Compound & Symmetry & System & Theory & Remark & Result \\
\hline
polar orthorhombic (Pca21) ZrO2 with Y on 6.25% of the cation sites and compensating vacancies on 1.56% of the O sites & - & clamped to the polar phase's (001) plane at -3% biaxial strain, in its own lowest orientation, one quasi-random Zr30Y2O63 cell & r2SCAN+rVV10 & not checked against measurements & shortest edge of the pseudocubic cell 4.924 Å; middle edge of the pseudocubic cell 5.122 Å; longest edge of the pseudocubic cell 5.343 Å \\
dehydrated amorphous SiO2 surface exposing strained silicon atoms and bearing 1.4 free OH groups per square nanometer & - & surface Si atom (bonded to 3 O, and to O of the adsorbate; 0.9 Å below the adsorbate-free surface's top heavy atom) beside reacted H2O (split into OH (on Si) and H (on O)), areal coverage of 0.69 per square nanometer & r2SCAN on r2SCAN+rVV10 geometries & one small patch, and a learned potential made the glass; the surface is metastable, as it has a lower form; other products may be lower & Bader charge of Si (ground state) 3.21 e; Bader charge of Si (with the core hole, counting its charge) 3.44 e \\
ligand exchange reaction [Ni(H2O)6]²⁺ + N2H4 → [Ni(N2H4)(H2O)5]²⁺ + H2O in water & - & ligand, in any protonation state: hydrazine & ωB97M-V/C-PCM//B3LYP-D4 with no outer waters & the same calculation in ωB97M-V/SMD missed its lab check & log10 of the binding constant at 25 °C 6.5 \\
aqueous-phase reaction ZnF2(H2O)4 → ZnF2(OH)(H2O)⁻ + 2 H2O + H⁺ & - & - & LC-ωPBE-D3(BJ)/SMD//B3LYP-D4 with no outer waters and a literature proton hydration energy & the same calculation in ωB97M-V/SMD missed its lab check; the method's mean absolute error on like measurements is 4.1 log units & pKa at 25 °C 6.6 \\
amorphous InGaZnO4 & - & O atom (bonded to 1 In, 1 Ga and 1 Zn; 2.79 Å from the defect) at an O vacancy holding two H (charge +2; as one H on metal and a hydroxyl; the missing O was bonded to 3 In and 1 Zn; nearest metals Zn at 1.7 Å, In at 2.2 Å, In at 2.3 Å, In at 2.5 Å and Zn at 3.0 Å) & LAK on r2SCAN geometries & such values missed their lab check; a learned potential made the glass & quadrupole coupling C_Q of ¹⁷O 3.57 MHz \\
gas-phase reaction BMe2(nPr) → BMe2 + nPr & - & - & r2SCAN-D4//PBE0-D3(BJ) & not checked against measurements & bond dissociation enthalpy at 298 K 383.8 kJ/mol \\
the (021) twin boundary in C54 TiSi2 & - & with a the shortest axis and c the longest & PBEsol + Landauer transport & the same calculation in r2SCAN missed its lab check on pure metals' clean boundaries & specific resistance 2.26 fΩ m²; mean electron reflection probability 58.0 %; Landauer conductance per area 0.2570 ×10¹⁵ S/m² \\
reaction cyclo[CH2CH2CH2CH2CH2CH2]* → cyclo[CH2CH2CH2CH2CH2CH]* + H* on Al-terminated γ-TiAl(110) & - & - & RPBE//rev-vdW-DF2 & the reactant is unbound in this method, so this means little & activation barrier from the adsorbed reactant 1.74 eV \\
the reaction SiBrI* → SiI* + Br* on Si-terminated TiSi(210) (axes b < c < a) & - & - & optB88-vdW//rev-vdW-DF2 & the same calculation in rev-vdW-DF2 missed its lab check & activation barrier from the adsorbed reactant 0.11 eV \\
zinc-blende SiGe & F-43m & vacancy of Ge, an ordered alloy, charge -2, spin 1, about D2d symmetry & HSE06 & a lower, rearranged state exists; the state is in doubt & net spin on all the Ge atoms 0.64 electrons; net spin on all the Si atoms 1.35 electrons \\
Ti2GaC MAX phase & - & DFT-r2SCAN optimised crystal structure & r2SCAN + Boltzmann transport with a constant mean free path & not checked against measurements & transverse orbital magnetoresistance Δρ/ρ (averaged over three axes, with field times mean free path at 100 T nm) 2.1 %; transverse orbital magnetoresistance Δρ/ρ (averaged over three axes, with field times mean free path at 1000 T nm) 60 %; longitudinal orbital magnetoresistance Δρ/ρ (averaged over three axes, with field times mean free path at 100 T nm) 0.54 %; longitudinal orbital magnetoresistance Δρ/ρ (averaged over three axes, with field times mean free path at 1000 T nm) 9.6 % \\
gas-phase dissociation BBr3(thf)⁺ → BBr2(thf)⁺ + Br & - & thf: tetrahydrofuran & ωB97M-V//ωB97X-D3(BJ) & not checked against measurements & dissociation energy at 0 K 0.18 eV \\
vacancy of Sb beside a vacancy of Sb in free-standing monolayer antimonene (buckled honeycomb) & - & - & dielectric-dependent range-separated hybrid r2SCAN & such values missed their lab check & transition level above valence band (0/-1) 1.98 eV; transition level below conduction band (0/-1) 0.55 eV; transition level relative to the vacuum level (0/-1) -3.65 eV \\
Sn-substituted Pca2₁ Hf0.5Zr0.5O2, 18.8% of cation sites & - & zero external stress, random alloy modelled by one Hf13Zr13Sn6O64 SQS & r²SCAN & not checked against measurements & lattice constant a 5.322 Å; lattice constant b 5.036 Å; lattice constant c 5.093 Å \\
gas-phase dissociation TaF4(OSiMe3)⁺ (rearranged) → TaF3(OSiMe3)⁺ + F & - & - & ωB97M-V//ωB97X-D3(BJ) & not checked against measurements & dissociation energy at 0 K 2.81 eV \\
cubic NiAl & Pm-3m, #221 & Ga dopant on a Ni site & r²SCAN & - & Bader charge of Ga -1.25 e; magnetic moment of Ga 0.0 μB; relaxation volume 6.4 Å³; shortest Ga-Al distance 2.58 Å; shortest Ga-Ni distance 2.84 Å \\